Q: What does LAK with a full core hole on r²SCAN geometries give for an O atom (neighbours Ga at 1.91 Å (which has 3 O), Zn at 1.96 Å (4 O), Zn at 2.02 Å (4 O), Zn at 2.05 Å (4 O); 2.48 Å from the defect) at an O vacancy (charge 0; the missing O was bonded to 1 In, 1 Ga and 2 Zn; nearest metals Ga at 1.5 Å, In at 2.0 Å, Zn at 2.1 Å, Zn at 2.8 Å and Zn at 2.9 Å) in In-Ga-Zn oxide (amorphous, 5:1:6 metal atomic ratio) (smeared by 1 eV, energy axis anchored to the peak position measured for ZnO) (remark: such values missed their lab check; a learned potential made the glass)?
A: The O K-edge onset energy (σ = 0.25 Mb) is 532.51 eV, the O K-edge XAS intensity-weighted average energy (IWAE, 528–548 eV) is 538.51 eV, the 1st peak energy in O K-XANES (of 2 peaks) is 536.0 eV and the E_peak (O K-edge XAS, 2nd of 2 peaks) is 543.5 eV.

Task: estimate the ωB97M-V//ωB97X-D3(BJ) result for the gas-phase addition MoO2I2 + H2O → MoO(OH)2I2.
Answer: Eckart tunneling correction factor for the highest transition state at 100 °C 5.1, Eckart tunneling correction factor for the highest transition state at 200 °C 2.5, Eckart tunneling correction factor for the highest transition state at 300 °C 1.8 and Eckart tunneling correction factor for the highest transition state at 400 °C 1.6

Q: What does r²SCAN+rVV10 give for the reaction N-H* + GaMe3 → N-GaMe2* + CH4 (first ligand exchange) on dimerized silicon (100)-(2×1) whose dimers each carry one hydrogen atom and one NH2 group, the latter always on the same side of the row (calculated in a cell of 1.18 square nanometers)?
A: The TS bond length of the new H-C bond is 1.47 Å, the TS bond length of the new Ga-N bond is 2.06 Å, the saddle-point distance R(N···H) of the bond broken in the reaction is 1.27 Å, the saddle-point distance R(Ga···C) of the bond broken in the reaction is 2.30 Å and the TS imaginary frequency (lower bound) is 1321 1/cm.

Task: estimate the scalar-relativistic r²SCAN result for an isolated neutral Na–Xe atom pair (head-on approach along the lowest potential curve found, at the stated c.m. energy) (remark: not checked against measurements).
Answer: r_min at 1000 eV 0.524 Å

Q: What does r²SCAN on HSE06 geometries give for P on Si's site next to a vacancy of O in alpha-quartz SiO2 (space group P3221) (charge 0, spin 1/2, about C1 symmetry, nucleus: O with 1 P at 1.60 Å and 1 Si at 1.63 Å, 3.43 Å from the atom with the most spin) (remark: in a test radical the isotropic part was over 25% off the all-electron value)?
A: The ¹⁷O isotropic hyperfine coupling constant is 2.70 MHz and the anisotropic ¹⁷O hyperfine coupling constant b (A∥ = a + 2b) is -3.53 MHz.

Task: estimate the DFT (r2SCAN) result for a Zn atom (bonded to 4 O and 1 H; to 4 O without the defect; 2.18 Å from the defect) at interstitial H (charge -1; as H on metal; nearest metals In at 1.9 Å, In at 2.0 Å, Zn at 2.2 Å, Ga at 3.2 Å and Zn at 3.3 Å) in amorphous InGaZnO4 with a low mass density of 5.53 g cm⁻³ (remark: such values missed their lab check; a learned potential made the glass; usually not the lowest form at this charge).
Answer: ⁶⁷Zn quadrupolar coupling constant C_Q -16.8 MHz and quadrupole asymmetry parameter η 0.81

Task: estimate the PBEsol ΔSCF on r²SCAN+rVV10 geometries result for a C atom (in C8H10O2Ru; bonded to 3 C and Ru; one of 2 alike) of the adsorbed product of the step Ru(dmbd)(CO)3 → Ru(dmbd)(CO)2* + CO (dmbd = 2,3-dimethylbutadiene) on hydroxylated α-Al2O3(0001), with 15.3 bridging OH per nm² (coverage 0.73 per nm²) (remark: its lab check passed, but had no case like this; the product may have lower forms).
Answer: C 1s XPS binding energy referred to the vacuum level of the surface before adsorption and calibrated to a single measured peak 289.93 eV

Task: estimate the LAK ΔSCF on r²SCAN geometries result for a hydroxyl's O at interstitial H (charge -1; with two electrons trapped on metals) in In-Ga-Zn oxide (amorphous, 4:2:3 metal atomic ratio) (remark: a learned potential made the glass; without the cell's charged background, about 0.2 eV higher per unit of positive charge; most sites may ionize in a larger cell; some sites include a lasting rearrangement of the glass; most sites are probably less stable than at charge +1).
Answer: O 1s core-level shift (CLS) averaged over the 3 sites with 3 In as bonded neighbours and referenced to the mean O binding energy in the defect-free film 1.15 eV and mean O 1s binding-energy shift of the 4 sites coordinated by 1 In and 2 Zn, referenced to the mean for O in the defect-free film 1.34 eV

Task: estimate the transition-state theory on PBEsol with r²SCAN+rVV10's prefactor result for a single Mo adatom on W(110) with Pt in a quarter of its top layer (remark: not checked against measurements; the added element's arrangement is assumed; the prefactor is assumed, and may be tenfold off).
Answer: adatom-surface atom exchange rate per path at 25 °C 9e-08 s⁻¹, adatom-surface atom exchange rate per path at 100 °C 0.00075 s⁻¹, adatom-surface atom exchange rate per path at 250 °C 22 s⁻¹ and adatom-surface atom exchange rate per path at 400 °C 6600 s⁻¹

Q: What does HSE06 on r²SCAN+rVV10 geometries give for wurtzite GaN, 180° DW, (10-10) wall plane, V_N at the wall (IDB*-type inversion domain wall (zigzag), defect in the +3 charge state, areal defect density 1/99 Å⁻²) (remark: not checked against measurements; uncorrected for its images' field, which can attract the wall)?
A: The defect–wall interaction energy, with attraction counted as positive is 0.460 eV and the absolute difference in defect energy between the two domains is 0.000 eV.

Task: estimate the r²SCAN+rVV10 on rev-vdW-DF2 geometries result for an ordered monolayer of the phosphonic acid C12H27O3P (R-PO(OH)2 → RPO3* + H2, R = dodecyl) on bare Cu(111) surface (remark: not checked against measurements; a small difference, which magnifies errors; at one density or more, includes a rearrangement of the surface; at one density or more, without spin, though the layer may be magnetic).
Answer: differential reaction energy per molecule from 4.55 to 5.21 molecules/nm² (negative = favorable) 1.4 eV

Task: estimate the DFT (r2SCAN) result for an H atom (of a hydroxyl; nearest O at 0.977 and 1.90 Å; its O has In at 2.21 Å (which has 6 O), In at 2.25 Å (5 O)) at interstitial H (charge +1; as a hydroxyl; nearest metals Ga at 2.4 Å, In at 2.6 Å, In at 2.7 Å, In at 2.9 Å and In at 3.0 Å) in In-Ga-Zn oxide (amorphous, 1:2:1 metal atomic ratio) (remark: such values missed their lab check, which had only other elements; a learned potential made the glass).
Answer: quadrupolar coupling C_Q(²H) 0.254 MHz and quadrupole asymmetry parameter η 0.07